Simulation summary

TlGaSeTe (space group Fmmm); AM05; calculated band gap 0.26 eV